CuHfPd<sub>2</sub>, (100)-oriented slab, about 8 Å thick ({110} on the underlying tetragonal axes), with Au for the outermost Cu by r2SCAN => electronic density of states near the Fermi level (within about 0.2 eV) 0.745 states/eV per atom
Cu<sub>2</sub>MoPt<sub>3</sub> in No. 123 by PBEsol => electronic density of states near the Fermi level (within about 0.2 eV) 0.612 states/eV per atom, shear modulus (VRH average) 104.8 GPa, aggregate Young's modulus Y (VRH) 275.1 GPa, C<sub>11</sub> 420.4 GPa, C<sub>12</sub> 135.4 GPa, C<sub>13</sub> 198.6 GPa
(10-11)-oriented AuRh<sub>2</sub>Y<sub>4</sub> surface in No. 166, 8.2 Å film by HSE06 => electronic density of states near the Fermi level (within about 0.2 eV) 0.724 states/eV per atom
(110)-oriented Ru<sub>5</sub>Si<sub>4</sub>Ta surface in No. 123, 8.2 Å film by PBEsol => electronic density of states near the Fermi level (within about 0.2 eV) 0.474 states/eV per atom
CaIrP in I41md, (100) surface, 8.3 Å film by r2SCAN => electronic density of states near the Fermi level (within about 0.2 eV) 0.428 states/eV per atom
(010)-oriented MoSiTa surface in No. 46, 12.0 Å film by HISS => electronic density of states near the Fermi level (within about 0.2 eV) 0.402 states/eV per atom
LaPd<sub>2</sub>RhSn<sub>3</sub>Y<sub>2</sub> in No. 38 by AM05 => electronic density of states near the Fermi level (within about 0.2 eV) 0.528 states/eV per atom
(11-20)-oriented Au<sub>3</sub>Zn surface in No. 187, 7.3 Å film by r2SCAN => electronic density of states near the Fermi level (within about 0.2 eV) 0.306 states/eV per atom
(010)-oriented La<sub>6</sub>NS<sub>2</sub>Se<sub>3</sub> surface in No. 12, 18.4 Å film by r2SCAN => electronic density of states near the Fermi level (within about 0.2 eV) 0.501 states/eV per atom
Hf2ZrTiN2 in Amm2, (010) surface, 3.7 Å film by r2SCAN => electronic density of states near the Fermi level (within about 0.2 eV) 0.865 states/eV per atom
CaAu2GaGe in P4/nmm by r2SCAN => electronic density of states near the Fermi level (within about 0.2 eV) 0.381 states/eV per atom
(101)-oriented Nb<sub>2</sub>Rh surface in No. 140, 10.0 Å film by HISS => electronic density of states near the Fermi level (within about 0.2 eV) 0.744 states/eV per atom